Simulation summary

crystal; symmetry; theory; remark; ΔE_mix vs. P63/mmc Be and P63/mmc Ca [meV atom⁻¹]
Ca7Be; #187; mBEEF; doubtful: it includes the strain energy of another functional's geometry; 277.4